{"formula": "AlCl/Cu(111)", "xc": "optB88-vdW//rev-vdW-DF2", "remark": "the same calculation in rev-vdW-DF2 missed its lab check", "adsorption energy (negative values indicate binding) [eV]": -2.10, "formation energy referenced to solid Al and gas-phase HCl and H₂ [eV]": -1.90}
{"formula": "Zr(NEtMe)4 adsorbed on 4H-SiC(0001), with one OH on each top Si atom", "case": "molecular adsorption, coverage 0.56 nm⁻²", "xc": "rev-vdW-DF2//r2SCAN+rVV10", "remark": "not checked against measurements; an idealized termination", "E_ads (negative for stable adsorption) [eV]": -0.67}
{"formula": "XeF₂ adsorbed on the fluorinated m-ZrO₂(-111) surface with a surface F density of 18.0 nm⁻²", "case": "molecular adsorption, coverage 0.75 nm⁻²", "xc": "r2SCAN+rVV10", "remark": "not checked against measurements; the surface is metastable, as it has a lower form; a bond of the surface opens", "E_ads (negative for stable adsorption) [eV]": -0.94}
{"formula": "SiMe3(OEt) adsorbed on α-cristobalite SiO2(101) with 4.9 single silanols per nm²", "case": "coverage 0.61 per nm², intact", "xc": "HSE06-D3//r2SCAN+rVV10", "remark": "the same calculation in r2SCAN+rVV10 missed its lab check", "E_ads (negative for stable adsorption) [eV]": -0.93}
{"formula": "Ir(EtCp)(chd) adsorbed on Ir(211) precovered with 1.6 (EtCp) per nm²", "case": "1.82 nm² cell, chd: 1,3-cyclohexadiene", "xc": "optB88-vdW//rev-vdW-DF2", "remark": "the same calculation in rev-vdW-DF2 missed its lab check on clean surfaces", "adsorption energy (negative values indicate binding) [eV]": -2.91}
{"formula": "H₂ adsorbed on the Ru(0001) surface with 1.3 preadsorbed Cp ligands per nm²", "case": "cell cross-section 1.59 nm^2", "xc": "RPBE//rev-vdW-DF2", "remark": "the same calculation in rev-vdW-DF2 missed its lab check on clean surfaces", "adsorption energy (negative values indicate binding) [eV]": -0.21}
{"formula": "GaMe2(OiPr) adsorbed on hydroxylated α-Al2O3(0001), with 15.3 bridging OH per nm²", "case": "molecular adsorption, coverage 0.73 nm⁻²", "xc": "r2SCAN+rVV10 in VASP", "remark": "not checked against measurements; counts from the monomer, though the vapour can be largely dimers", "E_ads (negative for stable adsorption) [eV]": -1.84}
{"formula": "Rh(acac)(CO)2 adsorbed on Al/Rh-terminated RhAl(110)", "case": "acac: acetylacetonate", "xc": "r2SCAN+rVV10//rev-vdW-DF2", "remark": "the same calculation in rev-vdW-DF2 missed its lab check", "adsorption energy (negative values indicate binding) [eV]": -3.21, "formation energy relative to Rh(s), CH₄(g), H₂O(g) and H₂(g) [eV]": 7.77}